First-principles data

At the r2SCAN meta-GGA level, a Ru atom occupying a Co lattice site in a sheet of CoO2 (cobalt dioxide) (1 of 12 replaced) (remark: doubtful: differences from other cells or methods may come from unequal k-meshes, smearings or other settings) shows a largest local magnetic moment (spin contribution) of 1.727 μ_B. According to r2SCAN meta-GGA, Ag substituting for Ni in K3NiO2 in P41212 (1 in 4) has a largest local magnetic moment (spin contribution) of 0.845 μ_B. According to r2SCAN+rVV10, Hg substituting for Ga in Ga2MnWO8 in Cmmm (1 in 8) has a largest local magnetic moment (spin contribution) of 2.578 μ_B. According to r2SCAN meta-GGA, a (010) slab of Sr2FeTaO6 (~11 Å thick) (remark: not the ground state) has a largest local magnetic moment (spin contribution) of 3.999 μ_B. According to MS1, MgVI4 in P2/m has a largest local magnetic moment (spin contribution) of 2.650 μ_B. At the rMS-RPBEl level, the (100) surface of Pb2FeTaO6 (lead iron tantalate) in I4/m (5.6 Å thick) (remark: not the ground state) shows a largest local magnetic moment (spin contribution) of 4.004 μ_B. According to DFT (PBEsol), a neutral Ca-site vacancy (site 1 of 2) in Ca3CrN3 in Cmcm (simulation box of 28 atoms) (remark: doubtful: differences from other cells or methods may come from unequal k-meshes, smearings or other settings) has a largest local magnetic moment (spin contribution) of 0.259 μ_B. According to DFT (PBEsol), CsKMoOF5 in Imm2 has a largest local magnetic moment (spin contribution) of 0.414 μ_B.